DFT-r2SCAN run on Tl₂CeO₂F₂ in I4/mmm, No. 139 finished: electron density of states mass = 41 m_e, effective density of conduction states at 300 K = 6.5e+21 per cm³, distance to the next conduction band = 0.13 eV, hole mass = 0.99 m_e, hole density of states mass = 1.4 m_e, effective density of valence states at 300 K = 4.1e+19 per cm³
DFT-r2SCAN run on Y-Hf-Sn compound YHfSn in P4/nmm, No. 129 finished: net magnetic moment = 0.02 μB/atom
DFT-r2SCAN run on thallium gadolinium beryllium fluoride (TlGdBeF₆) in P2₁/m, No. 11 finished: magnetisation = 0.64 T
DFT-r2SCAN run on NiRh3 in P4/mmm finished: mean Bader charge (Ni) = 0.19 e, mean Bader charge (Rh) = -0.06 e
DFT-r2SCAN run on Ti-Pd-Cu compound Ti₂PdCu₃ in C2/c, No. 15 finished: formation energy = -0.21 eV/atom
DFT-r2SCAN run on zinc chromium protactinium oxide (ZnCrPa₂O₈) in C2/m, No. 12 finished: mean Bader charge (Zn) = 1.36 e, mean Bader charge (Cr) = 2.09 e, mean Bader charge (Pa) = 3.00 e, mean Bader charge (O) = -1.18 e
r2SCAN+rVV10 run on PtSe₂O₅ in C2/c, No. 15 finished: electron density of states mass = 3.0 m_e, effective density of conduction states at 300 K = 1.3e+20 per cm³, distance to the next conduction band = 0.61 eV, hole mass = 0.99 m_e, hole density of states mass = 6.0 m_e, effective density of valence states at 300 K = 3.7e+20 per cm³
DFT-r2SCAN run on bismuth iridium oxide (BiIrO₄) in C2/c, No. 15 finished: electrons per atom (filled shells, O 2p) = 4.9, band centre from the Fermi level (filled shells, O 2p) = -4.19 eV